Task: estimate the r²SCAN result for Ge on Ti's site in rutile TiO2 (P42/mnm) (remark: this charge state isn't settled).
Answer: shortest Ge–O separation, defect charge +2 1.78 Å and Ge off-site displacement, q = +2 0.27 Å